Computed values

* Si(100)-(2×1), with one NH2 and one H on each dimer, and every NH2 on the same side of the row, reaction BuSH → SBu* + H* (by S-H scission, opening one of the surface's Si-Si bonds; BuSH = butanethiol), 1.18 nm² cell, gas at 10 Pa: transition-state theory on rev-vdW-DF2//r²SCAN+rVV10 (remark: this method missed its lab check on sticking probabilities; with estimated vibrations) log10 of the net rate per site in s⁻¹, ignoring competing reactions (150 °C) -15.2, log10 of the net rate per site in s⁻¹, ignoring competing reactions (250 °C) -12.7, log10 of the net rate per site in s⁻¹, ignoring competing reactions (350 °C) -11.1, log10 of the net rate per site in s⁻¹, ignoring competing reactions (450 °C) -10.7
* amorphous In-Ga-Zn oxide (In:Ga:Zn = 2:1:2), O atom (bonded to 3 In and 1 Zn; 2.88 Å from the defect) at an O vacancy holding two H (charge +2; as one H on metal and a hydroxyl; the missing O was bonded to 2 In, 1 Ga and 1 Zn; nearest metals Zn at 1.9 Å, In at 2.2 Å, Ga at 2.4 Å, In at 2.6 Å and Zn at 3.2 Å): LAK on r²SCAN geometries (remark: such values missed their lab check; a learned potential made the glass) quadrupole coupling C_Q of ¹⁷O 3.10 MHz